First-principles data

formula; symmetry; case; theory; density of states within about 0.2 eV of the Fermi energy [states/eV per atom]; mean Fermi speed [10⁵ m/s]
hydrogen chloride; Fm-3m; P = 1.5 GPa; LDA; 0.297; 3.485